{"formula": "HgSbP", "sg": "Cm", "case": "-1.6% uniaxial strain along [010]", "xc": "r²SCAN+D3(BJ)", "longest distance from Hg to its first shell of neighbours [Å]": 3.770, "mean transverse strain [%]": 0.757}